Q: What does DFT-PBEsol give for Sn on As's site in zinc-blende InAs (F-43m) (charge +1, 2 unpaired electrons) (remark: rough, as its electronic state depends on the k-points; the host's gap nearly or wholly closes in this functional)?
A: The stretching force constant between Sn and In (the 3 nearest In) is 4.8 eV/Å² and the stretching force constant between Sn and In (the 4th nearest In) is 5.4 eV/Å².